First-principles data

Calculations on tetragonal Ca-In-Bi compound CaIn₂Bi (space group I4̄m2) with r2SCAN+rVV10 yield a mean Ca Bader volume of 15.0 Å³, a mean In Bader volume of 29.4 Å³ and a mean Bi Bader volume of 36.2 Å³.